First-principles data

We ran ωB97X-D3(BJ) on the transition state of the gas-phase protolysis Ta(N(CH3)2)5 + H2O2 → Ta(N(CH3)2)4(OOH) + HN(CH3)2 (on the singlet surface) and found that its H-N distance (forming bond) is 1.27 Å and its H-N Mayer bond order (forming bond) is 0.45.

When the transition state of the gas-phase protolysis Sc(Me-amd)Cp2 + N2H4 → Sc(NH2NH)Cp2 + HMe-amd (singlet path; HMe-amd: N,N'-dimethylacetamidine, Me-amd: N,N'-dimethylacetamidinate) is calculated with ωB97X-D3(BJ), the H-N distance (forming bond) is 1.28 Å and the H-N Mayer bond order (forming bond) is 0.43.

When the H_i-N_i defect pair in cubic iridium (Ir) (#225) (periodic simulation cell of 108 sites) is calculated with r2SCAN, the H-N distance (in the most stable configuration found) is 2.20 Å.

When the gas-phase reaction MoOF4 + Si(NH2)4 → Mo(NHSi(NH2)3)(OH)F4 (second reactant: a molecular model of an amino group; surface modeled: silicon nitride) is calculated with ωB97X-D3(BJ) (remark: the new group bends back onto the metal, which a surface may not allow; a species has a lower, rearranged form), the H-N distance (broken bond, in the product) is 3.22 Å, the H-N Mayer bond order (broken bond, in the product) is 0.00, the Mo-N distance (new bond in the product) is 1.97 Å, the Mo-N Mayer bond order (new bond in the product) is 1.11, the H-O distance (new bond in the product) is 0.97 Å and the H-O Mayer bond order (new bond in the product) is 0.93.

When the transition state of the gas-phase protolysis Nb((CH3)3CN)(N(CH3)2)3 + CH3OH → Nb((CH3)3CN)(N(CH3)2)2(CH3O) + HN(CH3)2 (on the singlet surface) is calculated with ωB97X-D3(BJ), the H-N distance (forming bond) is 1.36 Å and the H-N Mayer bond order (forming bond) is 0.35.